DFT results

r2SCAN predicts that Mg at the Σ7 (321)[-111] symmetric tilt grain boundary in fcc Rh (one solute atom per 0.81 nm²) (remark: not checked against measurements; the host has moments that may be an artifact) has a free surface segregation energy E_seg (bulk Rh substitutional reference, as-cleaved solute site, exothermic negative) of -0.40 eV.